AsIn₂Sb (P3m1, No. 156); HSE06 hybrid DFT; theoretical occupied-unoccupied gap 0.195 eV
ilmenite-type O₃TiZn (R3̄, No. 148), V_{O}× center, supercell size: 40 atoms; HSEsol; theoretical occupied-unoccupied gap 2.250 eV
GaInN₂ (P3m1, No. 156), Hg_{In} center, 1/9 substitution; SCAN; theoretical occupied-unoccupied gap 0.000 eV
Mg₃S₂Se (P3m1, No. 156), Au_{Mg} center (next to 3 S and 1 Se), 1/12 substitution; HSEsol; theoretical occupied-unoccupied gap 0.000 eV
In3PAsSb (P3m1), S substituting for As (site 2 of 2), 16.7% S; DFT (PBE) (remark: doubtful); theoretical occupied-unoccupied gap 0.000 eV
Si3Ge2Sn (Imm2), neutral H interstitial, 30-atom cell; DFT (PBEsol); theoretical occupied-unoccupied gap 0.000 eV
Mo2SeTe3 (P3m1), As substituting for Te (site 6 of 6), 1 in 18; rVV10; theoretical occupied-unoccupied gap 0.000 eV
SnSi2Ge3 (P3m1), neutral Sn-on-Ge antisite (site 2 of 6), 48-atom cell; DFT (PBEsol); theoretical occupied-unoccupied gap 0.000 eV